DFT results

Q: What does hybrid DFT (HSE06) give for antifluorite Na2O?
A: The net magnetization is 0.00 μ_B/atom.

Task: estimate the DFT (r2SCAN) result for AuLiC2 (space group No. 187).
Answer: net magnetization 0.00 μ_B/atom

Task: estimate the DFT (r2SCAN) result for KGa3 (space group I-4m2).
Answer: net magnetization 0.00 μ_B/atom

Q: What does DFT (PBE) give for Ti5SiSb2 (space group I4/mcm)?
A: The net magnetization is 0.00 μ_B/atom.

Q: What does DFT (r2SCAN) give for BaN2H4 (space group No. 12)?
A: The net magnetization is 0.00 μ_B/atom.

Q: What does r2SCAN+D4 give for chalcostibite CuSbS2?
A: The net magnetization is 0.00 μ_B/atom.

Q: What does DFT (r2SCAN) give for Au3Cs3SbAs (space group No. 160)?
A: The net magnetization is 0.00 μ_B/atom.

Task: estimate the DFT (PBE) result for RhLaP (space group No. 119).
Answer: net magnetization 0.00 μ_B/atom

Q: What does r2SCAN+rVV10 give for Fr2NaLuCl6 (space group Fm-3m)?
A: The net magnetization is 0.00 μ_B/atom.

Task: estimate the r2SCAN+rVV10 result for Al2BiAsO6 (space group No. 2).
Answer: net magnetization 0.00 μ_B/atom

Task: estimate the DFT (r2SCAN) result for ZnNa2O2 (space group No. 60).
Answer: net magnetization 0.00 μ_B/atom

Q: What does DFT (r2SCAN) give for Ru7Ti2Sc2As6 (space group No. 69) (remark: the magnetic order is undecided)?
A: The net magnetization is 0.08 μ_B/atom.

Task: estimate the DFT (r2SCAN) result for SnTi2MgO6 (space group No. 148).
Answer: net magnetization 0.00 μ_B/atom

Task: estimate the r2SCAN+rVV10 result for Ru2SbS3 (space group C2/m).
Answer: net magnetization 0.00 μ_B/atom

Q: What does r2SCAN+U give for NaGdTiO4 (space group Pnma) (remark: the magnetic order is undecided)?
A: The net magnetization is 0.00 μ_B/atom.

Task: estimate the hybrid DFT (HSE06) result for NaY(CO3)2 (space group R3m).
Answer: net magnetization 0.00 μ_B/atom

Q: What does DFT (PBE) give for LaAu2Ga (space group Cmcm)?
A: The net magnetization is 0.00 μ_B/atom.

Q: What does DFT (r2SCAN) give for ZnBaSbAs (space group No. 129)?
A: The net magnetization is 0.00 μ_B/atom.

Task: estimate the r2SCANh result for TlLi3O2 (space group No. 164).
Answer: net magnetization 0.00 μ_B/atom

Task: estimate the r2SCAN+rVV10 result for AuCsCl3 (space group No. 12).
Answer: net magnetization 0.00 μ_B/atom

Q: What does r2SCAN+rVV10 give for RbN3 (space group R-3m)?
A: The net magnetization is 0.00 μ_B/atom.

Task: estimate the optB86b-vdW result for Au3Pb2AgS4 (space group No. 2).
Answer: net magnetization 0.00 μ_B/atom

Task: estimate the DFT (r2SCAN) result for PbTh3N (space group No. 221).
Answer: net magnetization 0.00 μ_B/atom

Task: estimate the DFT (r2SCAN) result for Cu2Re3Ti2 (space group No. 139).
Answer: net magnetization 0.00 μ_B/atom

Q: What does DFT (r2SCAN) give for NaBiC2O6 (space group No. 23)?
A: The net magnetization is 0.00 μ_B/atom.

Q: What does hybrid DFT (HSE06) give for Ni2Li2TeO6 (space group No. 8)?
A: The net magnetization is 0.00 μ_B/atom.

Q: What does DFT (PBE) give for TmTbF6 (space group No. 225) (remark: 4f moments left out)?
A: The net magnetization is 0.00 μ_B/atom.

Q: What does DFT (PBEsol) give for CsC2N3 (space group No. 1)?
A: The net magnetization is 0.00 μ_B/atom.

Task: estimate the vdW-DF-cx result for NbTiCl (space group No. 164).
Answer: net magnetization 0.00 μ_B/atom

Task: estimate the DFT (PBE) result for Y2Mo3O12 (space group R32).
Answer: net magnetization 0.00 μ_B/atom

Task: estimate the DFT (PBE) result for Mg4Cr3O13 (space group I-42m).
Answer: net magnetization 0.00 μ_B/atom

Q: What does r2SCAN+rVV10 give for Sn5Cs2Br12 (space group No. 65)?
A: The net magnetization is 0.00 μ_B/atom.